Simulation summary

## Sb3In2GaSe6Te3, nanosheet
hybrid DFT (HSE06) results
remark: doubtful
valence band maximum below the vacuum level: 4.87 eV

## WMoS2Se2, sheet, +1.6% biaxial strain in its plane
r2SCAN+rVV10 results
remark: doubtful
valence band maximum below the vacuum level: 5.54 eV

## BiSbSe2Te, sheet
PBE+D3 results
valence band maximum below the vacuum level: 5.55 eV

## lead chloride, nanosheet, biaxial strain ε∥ = +3%
WC results
valence band maximum below the vacuum level: 7.20 eV

## GaSBr, nanosheet, biaxial strain ε∥ = +1%
PBEsol+SOC results
valence band maximum below the vacuum level: 6.43 eV

## SnSSe, nanosheet, biaxial strain ε∥ = -1.2%
hybrid DFT (HSE06) results
remark: doubtful
valence band maximum below the vacuum level: 6.37 eV

## W3S4Se2, nanosheet, biaxial strain ε∥ = +1.2%
DFT (LDA) results
remark: doubtful
valence band maximum below the vacuum level: 5.48 eV

## PbS, sheet
DFT (r2SCAN) results
valence band maximum below the vacuum level: 4.65 eV

## W2Se3Te, sheet, -2% biaxial strain in its plane
LDA+SOC results
remark: doubtful
valence band maximum below the vacuum level: 5.17 eV

## MoWO6, nanosheet
DFT (r2SCAN) results
remark: doubtful
valence band maximum below the vacuum level: 8.53 eV

## HfSn3Se6S2, sheet
PBE0@PBE results
valence band maximum below the vacuum level: 6.96 eV

## hafnium disulfide, nanosheet
DFT-PBE results
valence band maximum below the vacuum level: 6.44 eV

## gold(I) bromide, nanosheet
DFT-PBE results
valence band maximum below the vacuum level: 5.48 eV

## WSSe, nanosheet
HSE06@PBE results
valence band maximum below the vacuum level: 5.52 eV

## antimony trisulfide, nanosheet
DFT (LDA) results
valence band maximum below the vacuum level: 5.57 eV

## WSeTe, nanosheet, biaxial strain ε∥ = +1.2%
r2SCAN+rVV10 results
valence band maximum below the vacuum level: 5.03 eV

## ZrTe2O8, nanosheet
RPBE results
valence band maximum below the vacuum level: 8.44 eV

## GeSb2Se2Te2, nanosheet, +2.25% uniaxial strain along the shortest lattice vector, other dimensions fixed
WC results
remark: doubtful
valence band maximum below the vacuum level: 5.85 eV

## InS, sheet
DFT (r2SCAN) results
valence band maximum below the vacuum level: 6.62 eV

## GeSb2S4, nanosheet
PBE+D2 results
remark: doubtful
valence band maximum below the vacuum level: 5.05 eV

## W2SSe3, sheet, +3% uniaxial strain in its plane, at right angles to a shortest lattice vector
HSE06@PBE results
remark: doubtful
valence band maximum below the vacuum level: 5.31 eV

## AlBN2, sheet
DFT (LDA) results
valence band maximum below the vacuum level: 5.69 eV

## VBiBr6, nanosheet, +3% uniaxial strain along the shortest lattice vector, other dimensions fixed
hybrid DFT (HSE06) results
valence band maximum below the vacuum level: 7.50 eV

## GaInAl2TeSe3, nanosheet
PBE0@PBE results
remark: doubtful
valence band maximum below the vacuum level: 6.55 eV

## In3GaS4, sheet, on the lattice of In3GaSe4
DFT-PBE results
valence band maximum below the vacuum level: 6.13 eV

## ScSbSeTe2, nanosheet
rSCAN results
remark: doubtful
valence band maximum below the vacuum level: 4.52 eV

## MoTiWS6, nanosheet, uniaxial strain of +1% in the sheet plane, transverse to the shortest primitive vector
PW91 results
valence band maximum below the vacuum level: 6.20 eV

## Ga2SeS, nanosheet
DFT-PBE results
remark: doubtful
valence band maximum below the vacuum level: 6.14 eV

## Mo3Se5S, nanosheet
DFT (LDA) results
remark: doubtful
valence band maximum below the vacuum level: 5.78 eV

## TiZrS2Se2, nanosheet
DFT (r2SCAN) results
valence band maximum below the vacuum level: 5.89 eV

## GaSe, sheet, +1% uniaxial strain along a shortest lattice vector
DFT (LDA) results
valence band maximum below the vacuum level: 5.86 eV

## tungsten ditelluride, nanosheet, uniaxial strain of +1.6% in the sheet plane, transverse to the shortest primitive vector
DFT-PBEsol results
valence band maximum below the vacuum level: 4.79 eV